Calculated properties

compound & system & theory & remark & dissociation energy at 0 K [eV] \\
\hline
gas-phase dissociation S(NEtMe)2⁻ (in loosely held pieces) → S(NEtMe)⁻ + NEtMe & - & ωB97M-V//ωB97X-D3(BJ) & not checked against measurements; the ion is at best metastable & 0.40 \\
the gas-phase dissociation PtCp2⁺ → PtCp⁺ + Cp & - & ωB97M-V//ωB97X-D3(BJ) & not checked against measurements; a ground state's spin is unsure & 4.53 \\
gas-phase dissociation CoCp(vtms)⁻ → Co(vtms) + Cp⁻ & vtms: vinyltrimethylsilane & ωB97M-V//ωB97X-D3(BJ) & not checked against measurements; a ground state's spin is unsure; spin-contaminated & 3.10 \\
gas-phase dissociation Cr(CO)4(SMe2)⁻ → Cr(CO)4⁻ + Me2S & - & ωB97M-V//ωB97X-D3(BJ) & not checked against measurements & 1.05 \\
gas-phase dissociation Sn(OEt)4⁺ (rearranged) → Sn(OEt)3 + OEt⁺ (rearranged) & - & ωB97M-V//ωB97X-D3(BJ) & not checked against measurements & 1.09 \\
gas-phase dissociation WCl5(thf)⁺ → WCl5 + THF⁺ & thf: tetrahydrofuran & ωB97M-V//ωB97X-D3(BJ) & not checked against measurements; far from the other functionals & 2.20 \\
the gas-phase dissociation PtMe3(NH2)⁻ → PtMe3 + NH2⁻ & - & ωB97M-V//ωB97X-D3(BJ) & not checked against measurements & 3.42 \\
gas-phase dissociation MgCp(NHtBu)⁻ → Mg(NHtBu)⁻ + Cp & - & ωB97M-V//ωB97X-D3(BJ) & not checked against measurements; the ion is at best metastable & 2.38 \\
gas-phase dissociation CoCp(SMe2)⁺ → CoCp + Me2S⁺ & - & ωB97M-V//ωB97X-D3(BJ) & not checked against measurements & 4.05 \\
gas-phase dissociation TaCl4(Me-amd)⁻ → TaCl4⁻ + Me-amd & Me-amd: N,N'-dimethylacetamidinato & ωB97M-V//ωB97X-D3(BJ) & not checked against measurements; a ground state's spin is unsure & 4.10 \\
gas-phase dissociation SnCl3(hfac)⁻ → SnCl3 + hfac⁻ & hfac: hexafluoroacetylacetonato & ωB97M-V//ωB97X-D3(BJ) & not checked against measurements & 1.89 \\
gas-phase dissociation TiCl3(hmds)⁻ → TiCl3⁻ + hmds & hmds: bis(trimethylsilyl)amido & ωB97M-V//ωB97X-D3(BJ) & not checked against measurements & 4.00 \\